Stillinger-Weber (force field) gives beta-HgS (space group F-43m) (+1.2% shear strain between [110] and [001]) a strain energy of 0.336 meV atom⁻¹ and a tangential stress of 0.346 GPa.
r2SCAN+D3(BJ)-ATM predicts that α-V2O5 (under +2.25% shear between [010] and [100]) has a strain energy of 0.909 meV atom⁻¹ and a tangential stress of 1.038 GPa.
CHGNet 0.3.0 (machine-learned potential) predicts that TaNbPt2Pd8 (space group C2/m) ([100] axis strained uniaxially by +3%) has a strain energy of 2.411 meV atom⁻¹ and a uniaxial stress (tension positive) of 1.605 GPa.
Stillinger-Weber (force field) gives 4H-ZnS ((0001) plane strained biaxially by +3.6%, remaining dimensions unchanged) a strain energy of 24.68 meV atom⁻¹ and a ⟨σ∥⟩ (tension positive) of 5.564 GPa.
PBEsol predicts that BeZnTe2 (space group R3m) (+4.5% biaxial strain in the (0001) plane, other dimensions held) has a strain energy of 36.89 meV atom⁻¹ and a ⟨σ∥⟩ (tension positive) of 4.821 GPa.
optB88-vdW predicts that LiHg2BSe4 (space group I-4) ((001) plane strained biaxially by +3%, remaining dimensions unchanged) has a strain energy of 12.84 meV atom⁻¹ and a ⟨σ∥⟩ (tension positive) of 2.652 GPa.
r2SCAN predicts that wurtzite CdS (space group P6_3mc) ([0001] axis strained uniaxially by +2%) has a strain energy of 1.866 meV atom⁻¹ and a uniaxial stress (tension positive) of 1.327 GPa.
LDA gives HfSn2O6 (space group P-31m) ([0001] axis strained uniaxially by -1.2%) a strain energy of 0.696 meV atom⁻¹ and a uniaxial stress (tension positive) of -1.559 GPa.
PET-MAD-S 1.6+D3(BJ) (machine-learned potential) predicts that ordered Sc0.5Al0.5N (space group P4/mmm) (+1.2% equibiaxial strain in (001)) has a strain energy of 4.098 meV atom⁻¹ and a ⟨σ∥⟩ (tension positive) of 5.379 GPa.
GFN1-xTB (tight binding) predicts that bronze-phase TiO2 ([010] axis strained uniaxially by +1%) has a strain energy of 0.545 meV atom⁻¹ and a uniaxial stress (tension positive) of 1.645 GPa.
vdW-DF2 gives SrLaPSe (space group R3m) (+1.6% equibiaxial strain in (0001)) a strain energy of 4.758 meV atom⁻¹ and a ⟨σ∥⟩ (tension positive) of 1.496 GPa.
r2SCAN gives Cd5HgSe4Te2 (space group P3m1) ([11-20] axis strained uniaxially by +1.5%) a strain energy of 0.838 meV atom⁻¹ and a uniaxial stress (tension positive) of 0.574 GPa.
PET-MAD-S 1.6 (machine-learned potential) predicts that InAl2N3 (space group Imm2) (-0.5% biaxial strain in the (010) plane) has a strain energy of 0.697 meV atom⁻¹ and a ⟨σ∥⟩ (tension positive) of -1.937 GPa.
AM05 gives zinc-blende BeSe (space group F-43m) (+1.2% biaxial strain in the (111) plane) a strain energy of 2.767 meV atom⁻¹ and a ⟨σ∥⟩ (tension positive) of 2.128 GPa.
LDA predicts that SnZnS2 (space group R3m) (+1.5% equibiaxial strain in (0001)) has a strain energy of 3.447 meV atom⁻¹ and a ⟨σ∥⟩ (tension positive) of 1.737 GPa.
PBEsol gives ordered CaS0.5Se0.5 (space group R-3m) ([0001] axis strained uniaxially by -0.75%) a strain energy of 0.331 meV atom⁻¹ and a uniaxial stress (tension positive) of -0.576 GPa.